Computed values

the study of doping limits (r2SCAN+rVV10, against HSE06's band edges) gives monoclinic PtSeO3 (space group C2/m, no. 12) an EF − EV at the p-type doping limit of -0.24 eV and an n-type pinning energy below the CBM of 1.50 eV.
the study of doping limits (r2SCAN, against HSE06's band edges) gives trigonal Mg3Nb6O11 (magnesium niobium oxide) (space group P-3m1, no. 164) an EF − EV at the p-type doping limit of -0.41 eV and an n-type pinning energy below the CBM of -0.40 eV.
the study of doping limits (r2SCAN+rVV10, against HSE06's band edges) gives Ga8Sb3Se8 (space group P-3) an EF − EV at the p-type doping limit of -1.29 eV.
the study of doping limits (r2SCAN+rVV10, against HSE06's band edges) gives orthorhombic Na2TaNbTe4 (sodium tantalum niobium telluride) (space group Pmmn, no. 59) an EF − EV at the p-type doping limit of -0.11 eV and an n-type pinning energy below the CBM of 1.01 eV.